Relaxed structures from a DFT study of interstitial F at the coincidence interface of C54 TiSi2(001) with N-terminated TiN(111)

They can include metastable forms and reference structures, such as a clean host or a free molecule. Learned potentials proposed many of the starting structures, and made any amorphous part.

A slab (N76Si80Ti97), relaxed in r2SCAN with the first 59 atoms held:
253
Lattice="11.873 4.1324 0 2.3153 12.3972 0 0 0 33.91" pbc="T T F"
Ti 6.746 12.921 12.448
Ti 1.578 0.713 12.522
Ti 6.043 2.951 12.542
Ti 7.681 5.336 12.515
Ti 4.798 5.538 12.549
Ti 12.162 7.48 12.549
Ti 9.275 7.725 12.517
Ti 6.421 7.929 12.505
Ti 3.5 8.15 12.505
Ti 7.993 10.312 12.549
Ti 5.175 10.5 12.481
Ti 3.167 3.127 12.57
Ti 10.599 5.1 12.567
Ti 1.856 5.755 12.616
Ti 10.864 10.109 12.579
Ti 2.295 10.737 12.608
Ti 12.488 12.507 12.615
Ti 9.603 12.75 12.583
Ti 11.27 15.127 12.567
N 4.554 2.164 13.589
N 1.678 2.338 13.645
N 10.671 6.753 13.614
N 7.794 7.007 13.595
N 2.052 7.411 13.627
N 6.182 4.607 13.705
N 6.521 9.55 13.667
N 10.901 11.841 13.749
N 5.36 12.186 13.702
N 9.073 4.479 13.825
N 9.327 9.389 13.814
N 3.772 9.729 13.78
N 8.017 12.063 13.768
N 2.46 12.357 13.805
N 9.78 14.42 13.758
N 12.162 9.112 13.855
N 12.675 14.261 13.866
N 3.288 4.793 14.218
N 4.884 7.175 14.187
Si 6.691 12.444 15.05
Si 4.202 8.616 15.145
Ti 4.228 11.303 15.128
Ti 9.151 11.1 15.164
Ti 4.386 2.995 15.349
Si 9.044 5.598 15.298
Si 4.327 5.831 15.348
Ti 6.818 7.095 15.321
Ti 11.35 15.359 15.311
Si 1.913 1.937 15.376
Si 6.701 4.378 15.406
Ti 11.506 7.205 15.37
Si 9.211 8.439 15.38
Si 6.61 9.917 15.395
Si 11.436 12.152 15.444
Si 13.279 13.705 15.445
Si 9.079 14.273 15.39
Si 11.72 4.642 15.452
Ti 1.909 7.104 15.523
Si 11.635 9.757 15.483
Si 2.072 4.324 15.581
N 0.057 0.026 6.519
N 4.558 2.206 6.512
N 1.672 2.425 6.52
N 9.057 4.37 6.523
N 6.173 4.59 6.523
N 3.288 4.813 6.53
N 10.67 6.77 6.522
N 7.788 6.981 6.512
N 4.9 7.196 6.518
N 2.019 7.417 6.543
N 12.283 9.168 6.538
N 9.408 9.379 6.518
N 6.522 9.592 6.503
N 3.632 9.807 6.517
N 11.026 11.769 6.539
N 8.145 11.99 6.509
N 5.254 12.208 6.5
N 12.634 14.158 6.536
N 9.763 14.379 6.526
Ti 3.053 1.477 7.331
Ti 12.047 5.822 7.349
Ti 9.166 6.039 7.343
Ti 6.284 6.261 7.342
Ti 7.902 8.651 7.332
Ti 5.017 8.867 7.333
Ti 9.516 11.044 7.347
Ti 6.636 11.263 7.317
Ti 3.754 11.476 7.332
Ti 8.251 13.658 7.337
Ti 7.55 3.651 7.351
Ti 4.666 3.869 7.351
Ti 1.787 4.086 7.361
Ti 3.4 6.478 7.363
Ti 10.783 8.431 7.354
Ti 2.137 9.083 7.37
Ti 12.395 10.826 7.383
Ti 11.133 13.433 7.368
Ti 12.748 15.825 7.355
N 1.56 0.751 8.874
N 6.064 2.924 8.876
N 3.171 3.153 8.88
N 10.56 5.099 8.886
N 7.687 5.311 8.879
N 4.786 5.532 8.894
N 1.904 5.752 8.906
N 12.167 7.501 8.886
N 9.288 7.712 8.881
N 6.401 7.917 8.867
N 3.519 8.138 8.886
N 10.9 10.106 8.91
N 8.028 10.32 8.867
N 5.136 10.54 8.858
N 2.256 10.748 8.89
N 12.513 12.495 8.912
N 9.646 12.714 8.891
N 6.759 12.938 8.865
N 11.265 15.103 8.901
Ti 4.561 2.233 10.02
Ti 1.671 2.425 10.042
Ti 9.066 4.372 10.035
Ti 10.676 6.762 10.038
Ti 7.778 6.968 10.023
Ti 4.897 7.191 10.023
Ti 9.405 9.376 10.03
Ti 6.517 9.588 10.017
Ti 3.638 9.8 10.036
Ti 8.146 11.987 10.008
Ti 5.249 12.2 9.985
Ti 9.764 14.391 10.037
Ti 6.174 4.595 10.07
Ti 3.294 4.816 10.069
Ti 2.022 7.401 10.095
Ti 12.288 9.165 10.065
Ti 11.026 11.773 10.091
Ti 2.378 12.409 10.059
Ti 12.65 14.152 10.068
N 6.644 11.252 11.228
N 3.058 1.486 11.259
N 7.57 3.651 11.299
N 4.665 3.881 11.309
N 1.793 4.089 11.32
N 12.067 5.813 11.29
N 9.186 6.041 11.294
N 6.273 6.253 11.291
N 3.397 6.466 11.327
N 10.784 8.451 11.298
N 7.893 8.651 11.267
N 5.026 8.847 11.255
N 2.135 9.081 11.327
N 9.498 11.059 11.322
N 3.772 11.46 11.295
N 11.13 13.45 11.332
N 8.259 13.67 11.264
N 12.772 15.82 11.328
N 12.389 10.828 11.353
Ti 7.901 9.149 17.437
Ti 3.099 9.152 17.401
Si 7.86 11.885 17.389
Ti 5.545 13.331 17.377
Ti 10.245 13.297 17.447
Ti 10.286 5.028 17.471
Ti 5.534 5.084 17.502
Si 3.241 6.449 17.541
Si 5.504 7.816 17.523
Si 10.288 10.526 17.506
Si 5.509 10.626 17.466
Si 3.051 11.844 17.47
Si 12.657 14.76 17.541
Si 0.859 2.335 17.599
Si 5.586 2.346 17.561
Si 3.198 3.662 17.562
Si 7.861 3.65 17.565
Si 7.988 6.449 17.568
Si 10.259 7.751 17.553
Ti 12.716 9.174 17.649
Si 12.584 11.862 17.697
Si 5.466 11.902 19.543
Ti 0.819 0.858 19.642
Ti 3.194 5.054 19.625
Si 10.304 6.457 19.62
Si 7.948 10.568 19.565
Si 10.249 11.892 19.611
Ti 7.872 13.277 19.58
Si 3.195 2.315 19.653
Si 0.815 3.574 19.727
Si 5.482 3.639 19.678
Si 10.238 3.66 19.707
Ti 7.904 5.051 19.726
Si 5.543 6.497 19.69
Si 3.13 7.796 19.677
Si 7.885 7.776 19.658
Ti 5.52 9.21 19.662
Ti 10.318 9.175 19.65
Si 3.183 10.57 19.683
Ti 12.619 13.343 19.711
Si 10.269 14.715 19.682
Si 12.761 10.587 19.758
Si 11.358 5.642 21.648
Si 6.554 13.795 21.631
Si 11.608 8.655 21.717
Ti 6.718 11.21 21.686
Si 9.028 12.548 21.734
Si 4.421 4.52 21.794
Si 2.085 5.458 21.814
Si 6.665 5.832 21.846
Si 6.769 8.512 21.797
Si 2.086 8.705 21.781
Si 9.079 9.831 21.761
Ti 11.472 11.299 21.828
Si 4.412 12.552 21.771
Ti 6.675 3.007 21.87
Si 9.115 4.369 21.879
Ti 9.154 7.097 21.857
Si 4.319 9.887 21.898
Si 11.393 14.014 21.865
Ti 13.811 15.446 21.919
Ti 1.961 2.904 21.987
Ti 4.309 7.169 21.967
Si 4.255 2.667 23.527
Si 1.906 7.089 23.5
Si 0.752 0.959 23.625
Si 11.179 7.3 23.629
Si 8.988 13.736 23.762
Si 6.863 4.689 23.898
Si 6.908 9.877 23.863
Si 11.625 10 23.883
Ti 9.245 11.147 23.941
Si 9.228 5.579 24.024
Si 9.074 8.615 23.953
Si 13.467 14.105 23.978
Ti 3.362 4.937 24.106
Ti 6.832 7.223 24.081
Si 4.736 8.853 24.087
Ti 4.732 11.422 24.106
Si 11.3 12.721 24.079
Ti 11.127 15.338 24.075
Si 1.449 3.307 24.802
Ti 3.495 7.285 25.442
Ti 5.84 3.027 25.468
Ti 13.475 16.246 25.466
Si 6.366 13.48 25.589
Si 5.417 5.543 25.668
Si 7.229 11.308 25.714
Ti 10.96 8.704 25.774
Si 3.179 9.901 25.778
Si 1.583 1.118 25.874
Si 8.585 7.693 26.099
Ti 9.352 12.989 26.053
Ti 7.961 5.186 26.165
Si 10.434 6.225 26.236
Si 11.261 11.258 26.161
Ti 12.522 13.511 26.195
Si 9.12 10.33 26.704
Si 10.606 15.16 26.661

A slab (N76Si80Ti97), relaxed in r2SCAN with the first 59 atoms held:
253
Lattice="11.873 4.1324 0 2.3153 12.3972 0 0 0 33.91" pbc="T T F"
Ti 6.746 12.921 12.448
Ti 1.578 0.713 12.522
Ti 6.043 2.951 12.542
Ti 7.681 5.336 12.515
Ti 4.798 5.538 12.549
Ti 12.162 7.48 12.549
Ti 9.275 7.725 12.517
Ti 6.421 7.929 12.505
Ti 3.5 8.15 12.505
Ti 7.993 10.312 12.549
Ti 5.175 10.5 12.481
Ti 3.167 3.127 12.57
Ti 10.599 5.1 12.567
Ti 1.856 5.755 12.616
Ti 10.864 10.109 12.579
Ti 2.295 10.737 12.608
Ti 12.488 12.507 12.615
Ti 9.603 12.75 12.583
Ti 11.27 15.127 12.567
N 4.554 2.164 13.589
N 1.678 2.338 13.645
N 10.671 6.753 13.614
N 7.794 7.007 13.595
N 2.052 7.411 13.627
N 6.182 4.607 13.705
N 6.521 9.55 13.667
N 10.901 11.841 13.749
N 5.36 12.186 13.702
N 9.073 4.479 13.825
N 9.327 9.389 13.814
N 3.772 9.729 13.78
N 8.017 12.063 13.768
N 2.46 12.357 13.805
N 9.78 14.42 13.758
N 12.162 9.112 13.855
N 12.675 14.261 13.866
N 3.288 4.793 14.218
N 4.884 7.175 14.187
Si 6.691 12.444 15.05
Si 4.202 8.616 15.145
Ti 4.228 11.303 15.128
Ti 9.151 11.1 15.164
Ti 4.386 2.995 15.349
Si 9.044 5.598 15.298
Si 4.327 5.831 15.348
Ti 6.818 7.095 15.321
Ti 11.35 15.359 15.311
Si 1.913 1.937 15.376
Si 6.701 4.378 15.406
Ti 11.506 7.205 15.37
Si 9.211 8.439 15.38
Si 6.61 9.917 15.395
Si 11.436 12.152 15.444
Si 13.279 13.705 15.445
Si 9.079 14.273 15.39
Si 11.72 4.642 15.452
Ti 1.909 7.104 15.523
Si 11.635 9.757 15.483
Si 2.072 4.324 15.581
N 0.057 0.026 6.519
N 4.559 2.206 6.512
N 1.672 2.425 6.52
N 9.057 4.37 6.523
N 6.173 4.59 6.523
N 3.288 4.813 6.53
N 10.67 6.77 6.522
N 7.788 6.981 6.512
N 4.901 7.196 6.518
N 2.02 7.417 6.543
N 12.283 9.168 6.538
N 9.409 9.379 6.518
N 6.522 9.592 6.504
N 3.632 9.807 6.517
N 11.026 11.769 6.539
N 8.146 11.99 6.509
N 5.254 12.208 6.5
N 12.634 14.158 6.536
N 9.763 14.379 6.526
Ti 3.053 1.476 7.331
Ti 12.047 5.822 7.349
Ti 9.166 6.039 7.343
Ti 6.284 6.261 7.342
Ti 7.903 8.651 7.332
Ti 5.017 8.867 7.333
Ti 9.516 11.044 7.347
Ti 6.636 11.263 7.318
Ti 3.755 11.476 7.332
Ti 8.252 13.658 7.337
Ti 7.55 3.651 7.351
Ti 4.667 3.869 7.351
Ti 1.787 4.086 7.361
Ti 3.4 6.478 7.363
Ti 10.783 8.431 7.354
Ti 2.137 9.083 7.37
Ti 12.396 10.826 7.383
Ti 11.133 13.433 7.368
Ti 12.748 15.825 7.355
N 1.56 0.751 8.874
N 6.064 2.924 8.876
N 3.172 3.152 8.88
N 10.561 5.099 8.886
N 7.687 5.311 8.879
N 4.786 5.532 8.894
N 1.904 5.752 8.906
N 12.167 7.501 8.886
N 9.288 7.712 8.881
N 6.401 7.917 8.867
N 3.519 8.138 8.886
N 10.9 10.106 8.91
N 8.029 10.32 8.868
N 5.136 10.54 8.858
N 2.256 10.748 8.89
N 12.513 12.495 8.912
N 9.646 12.714 8.892
N 6.759 12.938 8.865
N 11.266 15.103 8.901
Ti 4.561 2.233 10.02
Ti 1.671 2.424 10.042
Ti 9.066 4.371 10.035
Ti 10.676 6.762 10.038
Ti 7.778 6.968 10.024
Ti 4.897 7.191 10.023
Ti 9.405 9.376 10.03
Ti 6.518 9.588 10.017
Ti 3.638 9.8 10.036
Ti 8.146 11.987 10.008
Ti 5.25 12.2 9.985
Ti 9.764 14.391 10.037
Ti 6.174 4.596 10.07
Ti 3.295 4.816 10.069
Ti 2.022 7.401 10.095
Ti 12.289 9.164 10.065
Ti 11.027 11.773 10.092
Ti 2.378 12.409 10.059
Ti 12.651 14.152 10.068
N 6.644 11.252 11.228
N 3.059 1.486 11.259
N 7.57 3.651 11.299
N 4.665 3.881 11.309
N 1.793 4.089 11.32
N 12.067 5.813 11.29
N 9.186 6.041 11.294
N 6.273 6.253 11.291
N 3.397 6.466 11.327
N 10.784 8.451 11.298
N 7.893 8.651 11.267
N 5.026 8.847 11.256
N 2.135 9.08 11.328
N 9.498 11.059 11.322
N 3.772 11.46 11.295
N 11.13 13.45 11.332
N 8.259 13.67 11.264
N 12.772 15.82 11.328
N 12.389 10.828 11.353
Ti 7.9 9.149 17.442
Ti 3.097 9.157 17.398
Si 7.859 11.873 17.388
Ti 5.544 13.325 17.379
Ti 10.242 13.289 17.444
Si 5.582 2.331 17.544
Ti 10.287 5.032 17.474
Ti 5.534 5.084 17.496
Si 3.245 6.456 17.533
Si 5.502 7.828 17.519
Si 10.29 10.51 17.516
Si 5.513 10.629 17.477
Si 3.056 11.852 17.477
Si 12.656 14.76 17.538
Si 0.858 2.328 17.604
Si 7.863 3.648 17.554
Si 3.2 3.658 17.552
Si 7.99 6.456 17.564
Si 10.256 7.74 17.574
Ti 12.72 9.169 17.654
Si 12.578 11.852 17.697
Si 3.183 2.318 19.634
Si 5.502 3.624 19.644
Ti 3.189 5.059 19.603
Si 7.941 10.569 19.582
Si 5.444 11.904 19.569
Si 10.248 11.88 19.615
Ti 7.872 13.269 19.563
Ti 0.816 0.863 19.671
Si 0.812 3.565 19.735
Si 10.238 3.664 19.698
Ti 7.904 5.053 19.709
Si 10.35 6.439 19.656
Si 5.542 6.505 19.668
Si 3.115 7.801 19.665
Si 7.891 7.775 19.662
Ti 5.506 9.21 19.677
Ti 10.323 9.164 19.679
Si 3.173 10.571 19.683
Ti 12.614 13.337 19.702
Si 10.279 14.706 19.661
Si 12.758 10.577 19.767
Si 6.5 13.738 21.575
Si 4.476 4.575 21.68
Ti 6.691 11.197 21.716
Si 8.999 12.523 21.729
Ti 6.705 3.015 21.83
Si 2.09 5.449 21.808
Si 11.418 5.621 21.753
Si 6.688 5.861 21.826
Si 6.77 8.518 21.8
Si 11.607 8.583 21.756
Si 2.062 8.694 21.783
Si 9.065 9.835 21.782
Ti 11.472 11.258 21.848
Si 11.379 13.986 21.844
Si 9.121 4.382 21.851
Ti 9.169 7.111 21.863
Ti 4.301 7.183 21.933
Si 4.287 9.893 21.923
Si 4.33 12.573 21.859
Ti 13.773 15.43 21.897
Ti 1.998 2.897 22.02
Si 4.436 2.767 23.328
Si 1.881 7.065 23.506
Si 11.146 7.261 23.708
Si 9.011 13.741 23.732
Si 0.814 1.075 23.903
Si 6.824 4.719 23.88
Si 6.843 9.856 23.886
Si 11.588 9.93 23.894
Si 13.405 14.091 23.946
Ti 3.638 5.013 24.047
Si 9.176 5.591 23.983
Si 9.014 8.621 23.964
Ti 9.179 11.152 23.975
Ti 11.074 15.349 24.007
Ti 6.786 7.223 24.079
Si 4.659 8.801 24.097
Ti 4.662 11.379 24.131
Si 11.279 12.702 24.062
Si 2.543 2.748 24.891
Si 6.743 13.412 25.288
Ti 5.877 3.083 25.458
Ti 3.361 7.182 25.509
Ti 13.242 16.144 25.482
Si 1.575 4.983 25.577
Si 5.49 5.615 25.751
Si 3.132 9.897 25.766
Ti 10.893 8.735 25.854
Si 7.106 11.204 25.855
Ti 9.377 13.025 26.041
Ti 7.981 5.14 26.132
Si 10.541 6.209 26.104
Si 8.595 7.596 26.074
Si 11.268 11.255 26.174
Ti 12.541 13.422 26.176
Si 10.785 15.154 26.635
Si 9.134 10.414 26.73

A slab (FN76Si80Ti97), relaxed in r2SCAN with the first 59 atoms held:
254
Lattice="11.873 4.1324 0 2.3153 12.3972 0 0 0 33.91" pbc="T T F"
Ti 6.746 12.921 12.448
Ti 1.578 0.713 12.522
Ti 6.043 2.951 12.542
Ti 7.681 5.336 12.515
Ti 4.798 5.538 12.549
Ti 12.162 7.48 12.549
Ti 9.275 7.725 12.517
Ti 6.421 7.929 12.505
Ti 3.5 8.15 12.505
Ti 7.993 10.312 12.549
Ti 5.175 10.5 12.481
Ti 3.167 3.127 12.57
Ti 10.599 5.1 12.567
Ti 1.856 5.755 12.616
Ti 10.864 10.109 12.579
Ti 2.295 10.737 12.608
Ti 12.488 12.507 12.615
Ti 9.603 12.75 12.583
Ti 11.27 15.127 12.567
N 4.554 2.164 13.589
N 1.678 2.338 13.645
N 10.671 6.753 13.614
N 7.794 7.007 13.595
N 2.052 7.411 13.627
N 6.182 4.607 13.705
N 6.521 9.55 13.667
N 10.901 11.841 13.749
N 5.36 12.186 13.702
N 9.073 4.479 13.825
N 9.327 9.389 13.814
N 3.772 9.729 13.78
N 8.017 12.063 13.768
N 2.46 12.357 13.805
N 9.78 14.42 13.758
N 12.162 9.112 13.855
N 12.675 14.261 13.866
N 3.288 4.793 14.218
N 4.884 7.175 14.187
Si 6.691 12.444 15.05
Si 4.202 8.616 15.145
Ti 4.228 11.303 15.128
Ti 9.151 11.1 15.164
Ti 4.386 2.995 15.349
Si 9.044 5.598 15.298
Si 4.327 5.831 15.348
Ti 6.818 7.095 15.321
Ti 11.35 15.359 15.311
Si 1.913 1.937 15.376
Si 6.701 4.378 15.406
Ti 11.506 7.205 15.37
Si 9.211 8.439 15.38
Si 6.61 9.917 15.395
Si 11.436 12.152 15.444
Si 13.279 13.705 15.445
Si 9.079 14.273 15.39
Si 11.72 4.642 15.452
Ti 1.909 7.104 15.523
Si 11.635 9.757 15.483
Si 2.072 4.324 15.581
N 0.057 0.026 6.52
N 4.558 2.206 6.512
N 1.672 2.425 6.52
N 9.057 4.37 6.523
N 6.173 4.59 6.523
N 3.288 4.813 6.53
N 10.67 6.77 6.522
N 7.788 6.981 6.512
N 4.9 7.196 6.518
N 2.019 7.417 6.543
N 12.283 9.168 6.538
N 9.408 9.379 6.518
N 6.522 9.592 6.503
N 3.632 9.807 6.517
N 11.026 11.769 6.539
N 8.145 11.99 6.509
N 5.254 12.208 6.5
N 12.634 14.158 6.536
N 9.763 14.379 6.526
Ti 3.053 1.476 7.331
Ti 12.047 5.822 7.35
Ti 9.166 6.039 7.343
Ti 6.284 6.261 7.342
Ti 7.902 8.651 7.332
Ti 5.017 8.867 7.333
Ti 9.516 11.044 7.347
Ti 6.636 11.263 7.317
Ti 3.754 11.476 7.332
Ti 8.251 13.658 7.337
Ti 7.55 3.651 7.351
Ti 4.666 3.869 7.351
Ti 1.787 4.086 7.361
Ti 3.4 6.478 7.363
Ti 10.783 8.431 7.354
Ti 2.137 9.083 7.37
Ti 12.395 10.826 7.383
Ti 11.133 13.433 7.368
Ti 12.748 15.825 7.355
N 1.559 0.751 8.874
N 6.064 2.924 8.876
N 3.172 3.152 8.881
N 10.56 5.099 8.886
N 7.686 5.311 8.88
N 4.786 5.532 8.894
N 1.904 5.752 8.906
N 12.167 7.501 8.886
N 9.288 7.712 8.881
N 6.401 7.917 8.867
N 3.519 8.138 8.886
N 10.9 10.106 8.91
N 8.028 10.321 8.868
N 5.136 10.54 8.858
N 2.256 10.748 8.89
N 12.513 12.495 8.912
N 9.646 12.714 8.891
N 6.759 12.938 8.865
N 11.266 15.103 8.901
Ti 4.561 2.233 10.019
Ti 1.671 2.425 10.043
Ti 9.066 4.371 10.035
Ti 10.677 6.762 10.038
Ti 7.778 6.968 10.024
Ti 4.896 7.191 10.023
Ti 9.405 9.376 10.03
Ti 6.517 9.588 10.017
Ti 3.638 9.8 10.036
Ti 8.146 11.988 10.008
Ti 5.249 12.2 9.985
Ti 9.764 14.391 10.037
Ti 6.174 4.595 10.07
Ti 3.294 4.816 10.069
Ti 2.022 7.401 10.095
Ti 12.289 9.165 10.065
Ti 11.026 11.773 10.091
Ti 2.378 12.409 10.06
Ti 12.65 14.152 10.068
N 6.644 11.252 11.228
N 3.058 1.486 11.259
N 7.57 3.651 11.299
N 4.665 3.881 11.309
N 1.793 4.09 11.321
N 12.067 5.813 11.29
N 9.186 6.041 11.294
N 6.273 6.252 11.291
N 3.397 6.466 11.327
N 10.784 8.451 11.299
N 7.893 8.651 11.267
N 5.026 8.847 11.256
N 2.134 9.08 11.327
N 9.498 11.059 11.322
N 3.772 11.46 11.294
N 11.129 13.45 11.332
N 8.259 13.67 11.264
N 12.772 15.82 11.328
N 12.388 10.828 11.353
Ti 3.097 9.145 17.39
Ti 7.896 9.151 17.427
Si 7.864 11.9 17.393
Ti 5.546 13.34 17.384
Ti 10.288 5.033 17.469
Ti 5.531 5.079 17.509
Si 3.237 6.426 17.544
Si 5.499 7.809 17.497
Si 10.285 10.529 17.508
Si 5.506 10.644 17.451
Si 3.059 11.852 17.459
Ti 10.243 13.299 17.451
Si 12.648 14.761 17.531
Si 0.86 2.341 17.598
Si 5.583 2.349 17.583
Si 7.855 3.647 17.566
Si 3.195 3.664 17.575
Si 7.987 6.447 17.564
Si 10.256 7.737 17.561
Ti 12.712 9.168 17.651
Si 12.582 11.853 17.692
Si 7.95 10.568 19.544
Ti 0.791 0.867 19.633
Si 10.33 6.437 19.648
Si 7.879 7.783 19.634
Ti 5.538 9.21 19.611
Ti 10.324 9.176 19.641
Si 3.198 10.547 19.612
Si 5.463 11.928 19.551
Si 10.251 11.901 19.628
Ti 7.862 13.285 19.618
Si 3.187 2.314 19.678
Si 0.82 3.58 19.738
Si 5.473 3.645 19.711
Si 10.203 3.659 19.676
Ti 3.186 5.049 19.663
Ti 7.894 5.051 19.728
Si 5.543 6.511 19.68
Si 3.146 7.778 19.665
Ti 12.627 13.339 19.689
Si 10.263 14.712 19.691
Si 12.767 10.584 19.753
Ti 6.746 11.237 21.649
Si 11.411 5.567 21.725
Si 2.114 8.652 21.728
Si 11.592 8.652 21.711
Si 9.104 9.858 21.738
Si 4.355 12.56 21.701
Si 6.52 13.825 21.696
Si 6.632 5.799 21.84
Ti 9.112 7.101 21.792
Si 6.782 8.563 21.77
Si 4.357 9.873 21.797
Ti 11.483 11.26 21.807
Si 9.066 12.591 21.771
Ti 13.819 15.371 21.781
Ti 6.692 2.991 21.908
Si 9.105 4.383 21.894
Si 4.383 4.563 21.858
Si 2.017 5.49 21.867
Si 11.418 13.996 21.87
Ti 1.957 2.91 22.025
Ti 4.316 7.151 21.975
Si 4.377 2.863 23.481
Si 11.217 7.149 23.522
Si 1.89 7.216 23.617
Si 6.927 9.946 23.812
Si 11.536 4.324 23.918
Si 6.972 4.642 23.89
Si 9.121 8.613 23.864
Si 11.626 9.906 23.918
Ti 4.445 11.412 23.898
Si 9.217 13.704 23.867
Si 9.093 5.759 24.028
Ti 6.843 7.275 23.985
Si 4.825 8.849 23.988
Si 1.936 10.081 23.976
Ti 9.279 11.184 23.956
Si 11.489 12.632 23.964
Ti 11.377 15.37 24.094
Ti 2.836 4.78 24.23
Si 1.169 2.846 25.033
Si 5.22 5.409 25.332
Ti 5.971 2.988 25.466
Ti 3.634 7.259 25.528
Si 7.808 12.855 25.643
Si 1.094 0.485 25.745
Si 3.544 9.873 25.692
Ti 10.911 8.485 25.795
Ti 13.151 12.657 25.918
Ti 10.463 5.15 26.108
Si 8.226 8.437 26.099
Ti 7.69 5.776 26.163
Ti 10.4 13.336 26.151
Si 11.061 10.916 26.312
Si 12.708 15.023 26.47
Si 8.702 10.835 26.577
Si 8.233 3.432 26.691
F 2.349 7.186 26.989
Si 9.54 7.1 27.46
